Computed values

Within DFT (PBEsol), a two-dimensional (2D) nanosheet of Bi1 Sb3 Se2 Te4 is found to have a conduction-band effective mass of 0.09 mₑ.